{"compound": "CsBr2F", "space_group": "P4/mmm", "method": "DFT-PBEsol", "remark": "without LO-TO splitting", "top optical phonon [cm-1]": 275}